Calculated properties

tetragonal Y2AuZn (space group P4/mmm) by DFT (r2SCAN) -> distance between the nearest yttrium and gold atoms 3.09 angstrom, distance between the nearest yttrium and zinc atoms 3.09 angstrom
monoclinic CsInP2S7 (space group C2) by r2SCAN+rVV10 shifted to the HSE06 gap -> direct-transition absorption onset at α = 1 × 10⁴ cm⁻¹ 3.37 eV, calculated energy difference ΔE (absorption onset minus band gap) 0.22 eV, direct-transition absorption onset at α = 10 × 10⁴ cm⁻¹ 3.60 eV, coefficient of direct absorption for 589 nm light 0.00 per μm, limiting efficiency of a 0.5-micrometre-thick solar cell based on the direct absorption spectrum 2.2 %
Cs2RbCa2Cl7 (space group I4/mmm) by r2SCAN+rVV10 shifted to the HSE06 gap -> direct-transition absorption onset at α = 1 × 10⁴ cm⁻¹ 6.69 eV, calculated energy difference ΔE (absorption onset minus band gap) 0.20 eV, direct-transition absorption onset at α = 10 × 10⁴ cm⁻¹ 7.32 eV, coefficient of direct absorption for 589 nm light 0.00 per μm, limiting efficiency of a 0.5-micrometre-thick solar cell based on the direct absorption spectrum 0.0 %
orthorhombic Mg14VZn (space group Amm2) by DFT (r2SCAN) -> formation energy 0.04 eV atom⁻¹
monoclinic K2LiMn(CO3)(PO4) (space group P2_1/m) by r2SCAN+U -> average Bader volume of K 18.1 Å³, average Bader volume of Li 4.2 Å³, average Bader volume of Mn 11.3 Å³, average Bader volume of C 3.7 Å³, average Bader volume of P 2.9 Å³, average Bader volume of O 17.2 Å³
tetragonal La2CuZn7 (space group P-4m2) by DFT (r2SCAN) -> formation energy -0.33 eV atom⁻¹
Bi2Sn2Te5 (space group P-3m1) by r2SCAN+rVV10 -> ratio of absorption cross-section to particle volume for a small sphere suspended in water at wavelengths of 400 to 700 nm 8.2 μm²/μm³, ratio of absorption cross-section to particle volume for a small sphere suspended in water at wavelengths of 700 to 1350 nm 2.6 μm²/μm³
triclinic Zr13Fe2 (space group P-1) by DFT (r2SCAN) -> stiffness coefficient c11 146 GPa, stiffness coefficient c12 64.2 GPa, stiffness coefficient c13 64.8 GPa, stiffness coefficient c22 140 GPa, stiffness coefficient c23 70.6 GPa, stiffness coefficient c33 143 GPa